| Crystal | Symmetry | System | Method | Result |
|---|---|---|---|---|
| ZrTiS4 | P-3m1 | +5.4% shear strain between [0001] and [1-100] | PBE+D3(BJ) | strain energy per atom 2.604 meV/atom; shearing stress 0.712 GPa |
| YSc₄InN₆ (yttrium scandium indium nitride) | Cm | sheared by +2.4% between the [010] and [001] axes | PBEsol | strain energy per atom 2.894 meV/atom; shearing stress 3.235 GPa |
| Rb₂ClBr | P4/mmm | +3% (001) biaxial strain | PET-OMAD-S (machine-learned potential) | strain energy per atom 7.363 meV/atom; mean in-plane normal stress in the tension-positive convention 1.184 GPa |
| FeTaO4 | P21/c | +2.4% uniaxial strain along [100] | PET-OMat-S (machine-learned potential) | strain energy per atom 3.313 meV/atom; σ (uniaxial, tension positive) 4.204 GPa |
| BiSbTe₃ | - | freestanding sheet, +3% in-plane biaxial strain | SevenNet-0 (machine-learned potential) | strain energy per atom 7.204 meV/atom; mean in-plane stress (σxx + σyy)/2 (negative in compression) 1.090 N/m |
| AlB3N2P2 | - | sheet, -3% biaxial strain in its plane | PET-OMat-S (machine-learned potential) | strain energy per atom 26.01 meV/atom; mean in-plane stress (σxx + σyy)/2 (negative in compression) -7.191 N/m |
| CaYPS | P4/mmm | -1.6% biaxial strain in the (100) plane | MACE-MPA-0 (machine-learned potential) | strain energy per atom 5.229 meV/atom; mean in-plane normal stress in the tension-positive convention -2.328 GPa |
| In₄Sb₃Bi | Pmm2 | sheared by +3% between the [010] and [001] axes | PBE | strain energy per atom 2.308 meV/atom; shearing stress 0.669 GPa |
| Pb₅SeTe₄ | R3̄m | -4.5% [112̄0] uniaxial strain | LDA | strain energy per atom 11.88 meV/atom; σ (uniaxial, tension positive) -2.624 GPa |
| Mg₆SeTe₅ | P3m1 | sheared by +5.4% between the [11̄00] and [0001] axes | PBE | strain energy per atom 3.326 meV/atom; shearing stress 0.596 GPa |
| Ge₂Si | C2/m | (001)-plane biaxial strain: +1%, cell clamped out of plane | PBEsol | strain energy per atom 2.488 meV/atom; mean in-plane normal stress in the tension-positive convention 1.809 GPa |
| Rb₂Mg₈YLuSb₈ | C2/m | -2% (001) biaxial strain | PBEsol | strain energy per atom 5.775 meV/atom; mean in-plane normal stress in the tension-positive convention -1.630 GPa |
| β-Y₂Si₂O₇ | C2/m | +0.8% (100) biaxial strain | MACE-MPA-0+D3(BJ) (machine-learned potential) | strain energy per atom 0.937 meV/atom; mean in-plane normal stress in the tension-positive convention 1.416 GPa |
| Li₅AgO₂S | P4/mmm | -1.5% [100] uniaxial strain | optB88-vdW | strain energy per atom 0.858 meV/atom; σ (uniaxial, tension positive) -1.320 GPa |
| Ga6InAlN8 | P-42m | -1% biaxial strain in the (001) plane | PBEsol | strain energy per atom 1.884 meV/atom; mean in-plane normal stress in the tension-positive convention -2.460 GPa |
| CsLuC₂O₆ | C2/c | -2% [100] uniaxial strain | PBEsol | strain energy per atom 0.789 meV/atom; σ (uniaxial, tension positive) -0.683 GPa |